DFT results

compound; case; functional; remark; result
gaseous WCp(CO)2(NO); name: dicarbonyl(cyclopentadienyl)(nitrosyl)tungsten; B2GP-PLYP-D3(BJ)//ωB97X-D3(BJ); "not checked against measurements; spin-contaminated"; "vertical ionisation energy (VIE) 8.29 eV; adiabatic ionisation energy 8.18 eV; adiabatic electron affinity (AEA) 0.31 eV; anion vertical detachment energy 0.97 eV"
gaseous Ru(allyl)Br(CO)3; name: (allyl)bromotricarbonylruthenium; PBE0-D3(BJ)//ωB97X-D3(BJ); not checked against measurements; "vertical ionisation energy (VIE) 8.77 eV; adiabatic ionisation energy 8.31 eV; adiabatic electron affinity including structural rearrangement of the anion 1.27 eV; vertical electron detachment energy of the rearranged anion 2.69 eV"
gaseous BF3; name: boron trifluoride; PBE0-D3(BJ)//ωB97X-D3(BJ); -; "vertical ionisation energy (VIE) 15.25 eV; adiabatic ionisation energy 15.07 eV"
gaseous BaI2; name: barium diiodide; ωB97M-V//ωB97X-D3(BJ); not checked against measurements; "vertical ionisation energy (VIE) 8.72 eV; adiabatic ionization potential with rearrangement of the cation 7.83 eV; adiabatic electron affinity (AEA) 1.09 eV"